Computed values

At the PBEsol level, As3Ba2Mn2PRh2 in C2, monoclinic shows a volume of 19.7 Å³ per atom. According to PBEsol, BaSe2Zn in P42/m, tetragonal has a volume of 34.1 Å³ per atom. At the HSE06 level, B2Ba2CoO6 in C2/m, monoclinic (remark: not the ground state) shows a volume of 12.7 Å³ per atom. At the PBEsol level, LuSi in P21/m, monoclinic shows a volume of 19.4 Å³ per atom.